{"formula": "SmPtAl intermetallic", "sg": "Pnma", "xc": "r2SCAN meta-GGA", "density [g/cm³]": 10.14, "energy above competing phases [meV/atom]": -54, "states at Fermi level [per eV per atom]": 0.56}
{"formula": "BaAg2GeSeS3", "sg": "Cm", "xc": "r2SCAN meta-GGA", "density [g/cm³]": 5.10, "energy above competing phases [meV/atom]": 6, "cohesive energy [eV/atom]": 3.78}
{"formula": "Y2Tc3Ir intermetallic", "sg": "P63/mmc", "xc": "DFT (PBEsol)", "density [g/cm³]": 10.38, "states at Fermi level [per eV per atom]": 0.59}
{"formula": "BaZnS2", "sg": "Pnma", "xc": "r2SCAN+rVV10", "density [g/cm³]": 4.53, "cohesive energy [eV/atom]": 4.22}
{"formula": "NbCoSn half-Heusler", "xc": "r2SCAN meta-GGA", "density [g/cm³]": 8.62, "energy above competing phases [meV/atom]": -155, "cohesive energy [eV/atom]": 5.07, "observed": "density 8.54 g/cm³ (MgAgAs type, X-ray density)"}
{"formula": "SnSi2O5", "sg": "P21/c", "xc": "r2SCAN meta-GGA", "density [g/cm³]": 3.32, "energy above competing phases [meV/atom]": 36, "cohesive energy [eV/atom]": 5.93}
{"formula": "M-type GdTaO4", "sg": "C2/c", "xc": "r2SCAN meta-GGA", "density [g/cm³]": 8.81, "energy above competing phases [meV/atom]": -58, "cohesive energy [eV/atom]": 7.40}
{"formula": "CsAgUTeS2", "sg": "Cmcm", "xc": "r2SCAN meta-GGA", "density [g/cm³]": 5.68, "energy above competing phases [meV/atom]": 38, "cohesive energy [eV/atom]": 4.14}
{"formula": "gold aluminum oxide Au5Al6O12", "sg": "P2/m", "xc": "r2SCAN meta-GGA", "density [g/cm³]": 8.58, "energy above competing phases [meV/atom]": 22, "cohesive energy [eV/atom]": 5.33, "states at Fermi level [per eV per atom]": 0.22}
{"formula": "barium zirconium selenide (BaZrSe3)", "sg": "Pnma", "xc": "vdW-DF3-opt2", "density [g/cm³]": 5.73, "energy above competing phases [meV/atom]": -33}
{"formula": "Ge2S3", "sg": "P21/c", "xc": "r2SCAN meta-GGA", "density [g/cm³]": 3.10, "energy above competing phases [meV/atom]": 31, "cohesive energy [eV/atom]": 3.66}
{"formula": "La2CdAs4", "sg": "P21", "xc": "r2SCAN meta-GGA", "density [g/cm³]": 6.33, "energy above competing phases [meV/atom]": 28, "cohesive energy [eV/atom]": 4.00, "states at Fermi level [per eV per atom]": 0.09}
{"formula": "zirconium indium carbide Zr6In2C5", "sg": "R-3m", "xc": "r2SCAN meta-GGA", "density [g/cm³]": 6.83, "energy above competing phases [meV/atom]": 30, "cohesive energy [eV/atom]": 6.78, "states at Fermi level [per eV per atom]": 0.33}
{"formula": "yttrium tungsten osmium silicide Y2WOs3Si4", "sg": "C222", "xc": "r2SCAN meta-GGA", "density [g/cm³]": 10.23, "energy above competing phases [meV/atom]": 92, "cohesive energy [eV/atom]": 6.55, "states at Fermi level [per eV per atom]": 0.54}
{"formula": "lanthanum gallium telluride LaGa3Te6", "sg": "I4/mcm", "xc": "r2SCAN+rVV10", "density [g/cm³]": 5.68, "energy above competing phases [meV/atom]": 67, "cohesive energy [eV/atom]": 3.54, "states at Fermi level [per eV per atom]": 0.07}
{"formula": "Nb9Rh26Pd9 intermetallic", "sg": "Cm", "xc": "DFT (PBEsol)", "density [g/cm³]": 11.79, "energy above competing phases [meV/atom]": 29, "states at Fermi level [per eV per atom]": 0.72}
{"formula": "Hf4TeO10", "sg": "P-1", "xc": "r2SCAN meta-GGA", "density [g/cm³]": 8.98, "energy above competing phases [meV/atom]": 57, "cohesive energy [eV/atom]": 6.95}
{"formula": "Zn8Ta7O24(NSO3)", "sg": "Pm", "xc": "r2SCANh", "density [g/cm³]": 6.52, "energy above competing phases [meV/atom]": 129}
{"formula": "Na4Mg2Sn6B9N9Se10S6", "sg": "P-6m2", "xc": "r2SCAN+rVV10", "density [g/cm³]": 3.88, "energy above competing phases [meV/atom]": 43, "cohesive energy [eV/atom]": 4.83}
{"formula": "α-quartz silicon(IV) oxide", "xc": "r2SCAN+U", "density [g/cm³]": 2.63, "observed": "density 2.66 g/cm³ (quartz, specific gravity)"}
{"formula": "Pt2Hf7N6", "sg": "P63/mmc", "xc": "r2SCAN meta-GGA", "density [g/cm³]": 13.54, "energy above competing phases [meV/atom]": 225, "cohesive energy [eV/atom]": 7.19, "states at Fermi level [per eV per atom]": 0.29}
{"formula": "nickel cadmium zinc boride Ni6CdZnB4", "sg": "C2/m", "xc": "r2SCAN meta-GGA", "density [g/cm³]": 8.21, "energy above competing phases [meV/atom]": 28, "cohesive energy [eV/atom]": 4.84, "states at Fermi level [per eV per atom]": 0.33}
{"formula": "manganese iron chromium nitride Mn5FeCr6N12", "sg": "P4mm", "xc": "r2SCAN meta-GGA", "density [g/cm³]": 6.21, "energy above competing phases [meV/atom]": 24, "cohesive energy [eV/atom]": 4.80, "states at Fermi level [per eV per atom]": 0.18}
{"formula": "tin technetium bromide SnTc2Br6", "sg": "P3", "xc": "r2SCAN meta-GGA", "density [g/cm³]": 5.07, "energy above competing phases [meV/atom]": 239, "cohesive energy [eV/atom]": 3.01}
{"formula": "magnesium molybdenum oxide MgMo2O4", "sg": "Fd-3m", "xc": "r2SCAN+U", "density [g/cm³]": 5.49, "energy above competing phases [meV/atom]": -4}
{"formula": "MgNi5P2", "sg": "Immm", "xc": "r2SCAN meta-GGA", "density [g/cm³]": 6.53, "energy above competing phases [meV/atom]": 27, "cohesive energy [eV/atom]": 4.46, "states at Fermi level [per eV per atom]": 0.59}
{"formula": "lanthanum copper nickel oxide La2CuNiO6", "sg": "C2/m", "xc": "r2SCAN meta-GGA", "density [g/cm³]": 7.27, "energy above competing phases [meV/atom]": -4, "cohesive energy [eV/atom]": 5.73, "states at Fermi level [per eV per atom]": 0.15}
{"formula": "Ni3InSn4Sb", "sg": "P3m1", "xc": "r2SCAN meta-GGA", "density [g/cm³]": 8.14, "energy above competing phases [meV/atom]": 53, "cohesive energy [eV/atom]": 3.66, "states at Fermi level [per eV per atom]": 0.36}
{"formula": "cobalt aluminum oxide CoAlO3", "sg": "R32", "xc": "r2SCAN meta-GGA", "density [g/cm³]": 5.25, "energy above competing phases [meV/atom]": 30, "cohesive energy [eV/atom]": 5.66}
{"formula": "orthorhombic nickel monogermanide", "sg": "Pnma", "xc": "r2SCAN-L", "density [g/cm³]": 8.04, "states at Fermi level [per eV per atom]": 0.31}
{"formula": "Cu16Ta9Nb6WO48", "sg": "C2", "xc": "r2SCAN meta-GGA", "density [g/cm³]": 6.26, "energy above competing phases [meV/atom]": 61, "cohesive energy [eV/atom]": 6.14}
{"formula": "CaGeWO6", "sg": "Pna21", "xc": "r2SCAN meta-GGA", "density [g/cm³]": 6.40, "energy above competing phases [meV/atom]": 64, "cohesive energy [eV/atom]": 5.90}